DFT results

Task: estimate the DFT (r2SCAN) result for Ag3ScGeO5 (space group R-3m).
Answer: ρ_calc 6.62 g/cm^3, signed distance to the hull of all other phases (positive above) 185 meV per atom and E_coh 4.48 eV/atom

Task: estimate the r2SCAN+rVV10 result for orthorhombic Ga2PdSe4 (space group Pnnm).
Answer: formation enthalpy -0.60 eV/atom

Q: What does DFT (r2SCAN) give for cubic K2CsSb (space group Fm-3m)?
A: The cell volume per atom is 40.3 Å^3/atom.

Q: What does DFT (r2SCAN) give for the (11-20) surface of ZnGa4As4S (space group R3m)?
A: The surface energy per unit area is 0.67 J/m^2.

Task: estimate the DFT (r2SCAN) result for tetragonal Ta3BC2 (space group I4_1/amd).
Answer: formation enthalpy -0.75 eV/atom

Q: What does DFT (r2SCAN) give for Mn3SiO8 (space group P-3m1)?
A: The cell volume per atom is 8.8 Å^3/atom.

Q: What does r2SCAN+U give for triclinic SrMnO6S (space group P-1) (remark: the magnetic order is undecided)?
A: The net magnetic moment μ is 0.17 μ_B/atom.

Q: What does DFT (r2SCAN) give for HoPdAs (space group Pnma)?
A: The ρ_calc is 10.13 g/cm^3, the signed distance to the hull of all other phases (positive above) is 3 meV per atom and the electronic density of states at the Fermi level N(E_F) is 0.02 per eV per atom.

Q: What does DFT (r2SCAN) give for tetragonal Ni2ScSi2 (space group I4/mmm)?
A: The ρ_calc is 5.30 g/cm^3, the signed distance to the hull of all other phases (positive above) is -36 meV per atom, the E_coh is 5.33 eV/atom and the electronic density of states at the Fermi level N(E_F) is 0.68 per eV per atom.

Task: estimate the G₀W₀@r2SCAN, before the exciton result for M-NbYO4.
Answer: theoretical G0W0 band gap without excitonic effects 5.76 eV

Q: What does DFT (r2SCAN) give for RuSiO3 (space group C2/c) (no spin)?
A: The cell volume per atom is 10.5 Å^3/atom.

Task: estimate the DFT-PBEsol result for hexagonal VNb4N6 (space group P-6c2).
Answer: net magnetic moment μ 0.09 μ_B/atom